Calculated properties

Calculations on an isolated slab with 2 metal-atom layers built from bulk P42/nmc HfO2 in the (101) orientation (indexing cell: 3.6 × 3.6 × 5.2 Å, adsorbates: none) with r2SCAN+rVV10 (remark: this method missed its lab check) yield a bulk-referenced out-of-plane strain between cation planes 1 and 2 (labeled from the surface, two-face average) of -4.0 %.
With r2SCAN-D4//ωB97X-D3(BJ), we obtain for the gas-phase dissociative electron attachment e⁻ + GeF4(thf) → GeF3(thf) + F⁻ (thf: tetrahydrofuran) (remark: not checked against measurements) a 0 K thermochemical limit for the reaction of 1.92 eV.
With harmonic transition-state theory on RPBE//rev-vdW-DF2, we obtain for the MoNF2(a) + H(a) → MoNF(a) + HF(a) step on a β-Mo2N(001) slab with both Mo and N in the terminating layer a log10(kf/s⁻¹) at 200 °C, per site at unit coverages of -3.8, a log10(kf/s⁻¹) at 300 °C, per site at unit coverages of -0.6, a log10(kf/s⁻¹) at 400 °C, per site at unit coverages of 1.6 and a log10 of the reverse reaction rate per site in s⁻¹ at unit coverages and 300 °C of 9.4.
Calculations on the band of the Si-H stretch of SiH bonded to three Si (2 modes per cell) at the reacting site before the step Si-H* + HfBr4 → Si-HfBr3* + HBr on H-passivated Si(100)-2×1 surface made up of H–Si–Si–H dimers (computational cell 1.2 nm² in area) with GGA-PBEsol (remark: not checked against measurements; rough, from few k-points) yield an IIR per cell (in-plane, x + y) of 38 km/mol.
Calculations on the reaction Si-N + NH3 → Si-NH2 + H-N of one molecule with one Si-N bond in amorphous Si4O5N2 network (at one 1.76 Å bond picked as typical, with the attacked Si bonded to 3 O and 1 N, and the leaving N to 3 Si at angles of 111° and 119° to the bond, with the molecule beside it, before it reacts) with r2SCAN+rVV10 (remark: a learned potential made the glass) yield an interatomic distance from the attacked Si center to the leaving-group N of 1.76 angstrom, a Si–N_mol distance at the attacked Si of 3.69 angstrom, a distance between the attacking molecule's nitrogen and the transferring hydrogen of 1.02 angstrom and an interatomic distance between the departing N and the migrating H of 2.77 angstrom.
With r2SCAN meta-GGA, we obtain for an O atom (bonded to 2 In and 1 Ga; 2.64 Å from the defect) at an O vacancy holding two H (charge +2; as one H on metal and a hydroxyl; the missing O was bonded to 4 In; nearest metals In at 2.1 Å, In at 2.3 Å, In at 2.6 Å, In at 2.6 Å and In at 3.3 Å) in amorphous indium gallium zinc oxide with an atomic ratio of In:Ga:Zn = 4:2:3 (remark: such values missed their lab check; a learned potential made the glass) a ¹⁷O QCC (C_Q) of 3.86 MHz and an electric field gradient asymmetry parameter of 0.82.
With transition-state theory on HSE06-D3(BJ)//r2SCAN+rVV10, we obtain for 1-hexene adsorbed on methylated amorphous SiO2 (a model of SiOCH), with 2.8 Si-CH3 and 1.4 OH per nm² (1.45 nm² cell) (remark: not checked against measurements; one patch of a glass that a learned potential made; the slab may have a lower form) an activation energy for molecular desorption from the Arrhenius equation at 250 °C of 0.65 eV, a log10 of the rate coefficient for molecular desorption in s⁻¹ at 150 °C of 9.3, a log10 of the rate coefficient for molecular desorption in s⁻¹ at 250 °C of 10.8, a log10 of the rate coefficient for molecular desorption in s⁻¹ at 350 °C of 11.8 and a log10 of the rate coefficient for molecular desorption in s⁻¹ at 450 °C of 12.5.
With r2SCAN+rVV10, we obtain for the reaction 1/2 O2(g) → O(surface) on Al(111) surface carrying 29.0 adsorbed oxygen atoms per nm², with no termination before adsorption (periodic surface cell, 0.83 nm² in area) (remark: this method missed its lab check; a rebuilt layer, which a real surface needn't reach) a mean reaction energy between zero coverage and this coverage of -5.24 eV and an average ΔE of reaction over the coverage range from 21.8 per nm² to the present coverage of -5.49 eV.